DFT results

According to DD-PBE0 on HSE06 geometries, interstitial C next to interstitial N in diamond cubic Si (space group Fd-3m) (charge 0, spin 1/2, about Cs symmetry, nucleus: Si with 4 Si at 2.33 to 2.36 Å, 5.14 Å from the atom with the most spin, mean of 2 alike) has a net spin on the atom (in its Voronoi cell) of 0.016 electrons.